formula  symmetry  theory  result
Mn2ZnN  C2/m  r2SCAN  relative change in magnetic moment per unit volumetric strain, (dM/M)/(dV/V) 0.79; B 102 GPa
PdRhO4  Fdd2  r2SCAN  average QTAIM charge of Pd 1.55 e; average QTAIM charge of Rh 1.72 e; average QTAIM charge of O -0.82 e
Ag3NSeO3  R3c  r2SCAN  number of 4d electrons per silver atom in filled states 9.8; occupied Ag 4d band center relative to the valence band maximum -2.64 eV; number of 2p electrons per nitrogen atom in filled states 4.3; occupied N 2p band center relative to the valence band maximum -3.58 eV; number of 4p electrons per selenium atom in filled states 1.5; occupied Se 4p band center relative to the valence band maximum -6.98 eV
Hf5N4  I4/m  r2SCAN  optical reflectivity R at 450 nm 59 %; optical reflectivity R at 550 nm 68 %; optical reflectivity R at 633 nm 61 %; optical reflectivity R at 650 nm 59 %